Calculated properties

CaRu2Ni3 (P6/mmm, no. 191) | OFR2 | magnetic moment per atom: 0.5 μB per atom